Simulation summary

crystal & space group & theory & computed minimum direct band gap [eV] & computed energy gap including spin-orbit interaction [eV] \\
\hline
LiGaGeO4 & R-3 & HSE06 & 4.77 & 4.75 \\